First-principles data

Cu$_{2}$FeZn (P4mm, no. 99) / r2SCAN / average interband ε₂ between 800 and 2500 nm 35
Cu$_{4}$Si$_{2}$Y$_{3}$ (P-62m, no. 189) / r2SCAN / average interband ε₂ between 800 and 2500 nm 18
HfTi$_{2}$ (P-62m, no. 189) / r2SCAN / average interband ε₂ between 800 and 2500 nm 40
MgIr2Ga (P4/mmm) / r2SCAN / average interband ε₂ between 800 and 2500 nm 10
Ru$_{4}$Sc$_{3}$Zr (R-3m, no. 166) / r2SCAN / average interband ε₂ between 800 and 2500 nm 13
Au$_{3}$CsGa$_{2}$ (Pnma, no. 62) / r2SCAN / average interband ε₂ between 800 and 2500 nm 37
Ru$_{4}$Sc$_{5}$Y (P4/mmm, no. 123) / r2SCAN / average interband ε₂ between 800 and 2500 nm 32
CoSe$_{3}$Sn (P2$_{1}$/m, no. 11) / r2SCAN+rVV10 / average interband ε₂ between 800 and 2500 nm 16
Ga$_{5}$IrTi (P4/mmm, no. 123) / r2SCAN / average interband ε₂ between 800 and 2500 nm 26
Y3RhAu2In3 (P-62m) / r2SCAN / average interband ε₂ between 800 and 2500 nm 24
GaGe$_{4}$Pt$_{3}$Y$_{2}$ (P-4m2, no. 115) / r2SCAN / average interband ε₂ between 800 and 2500 nm 29
NbSbZr$_{3}$ (C2/m, no. 12) / r2SCAN / average interband ε₂ between 800 and 2500 nm 42
Ir$_{12}$P$_{7}$Sc$_{2}$ (P-6, no. 174) / r2SCAN / average interband ε₂ between 800 and 2500 nm 23
Hf4AlGe (P4/mcc) / r2SCAN / average interband ε₂ between 800 and 2500 nm 27
Ag$_{6}$AuBi (P4/mmm, no. 123) / r2SCAN / average interband ε₂ between 800 and 2500 nm 43
La2ZnP4 (P-4m2) / r2SCAN / average interband ε₂ between 800 and 2500 nm 10
BaPt$_{4}$Sn$_{2}$ (I4/mcm, no. 140) / r2SCAN / average interband ε₂ between 800 and 2500 nm 25
Ba3Ir2Zn7 (I4/mmm) / r2SCAN / average interband ε₂ between 800 and 2500 nm 16
C$_{3}$Ni$_{5}$Y$_{2}$ (P4/mbm, no. 127) / r2SCAN / average interband ε₂ between 800 and 2500 nm 33
B$_{4}$CaRu (Pbam, no. 55) / r2SCAN / average interband ε₂ between 800 and 2500 nm 16
FeRu$_{2}$Si (P4/mmm, no. 123) / r2SCAN / average interband ε₂ between 800 and 2500 nm 19
MgZr3Rh4 (R-3m) / r2SCAN / average interband ε₂ between 800 and 2500 nm 23
SnSr (Cmcm, no. 63) / r2SCAN / average interband ε₂ between 800 and 2500 nm 5.5
DyPtSi (Pnma, no. 62) / r2SCAN / average interband ε₂ between 800 and 2500 nm 22
Hf3Rh2CuAl3 (P-62m) / r2SCAN / average interband ε₂ between 800 and 2500 nm 32
RhTa (P4/mmm, no. 123) / r2SCAN / average interband ε₂ between 800 and 2500 nm 20
C$_{4}$La$_{3}$Mg (C2/m, no. 12) / r2SCAN / average interband ε₂ between 800 and 2500 nm 24
Ag$_{2}$Si$_{3}$Y$_{2}$ (Cmcm, no. 63) / r2SCAN / average interband ε₂ between 800 and 2500 nm 23
Al$_{5}$CrRh (P4/mmm, no. 123) / r2SCAN / average interband ε₂ between 800 and 2500 nm 25
Au$_{4}$InMg$_{3}$ (P4/mmm, no. 123) / r2SCAN / average interband ε₂ between 800 and 2500 nm 42
AlGe$_{2}$LaPd (I-4m2, no. 119) / r2SCAN / average interband ε₂ between 800 and 2500 nm 28
GaRh$_{4}$Ti$_{5}$ (P4/mmm, no. 123) / r2SCAN / average interband ε₂ between 800 and 2500 nm 36